Calculations on neutral F in an interstitial position in monoclinic LuScSi₂O₇ [C2, no. 5] (supercell of 33 atoms) with DFT (PBE) yield a largest displacement of a host atom of 0.621 Å.